Computed values

r2SCAN+U gives Mn2K3Cl7 in No. 139 a magnetic moment of 0.00 μB/atom.
r²SCAN predicts that Ni3CuO4 in No. 221 has a magnetic moment of 0.00 μB/atom.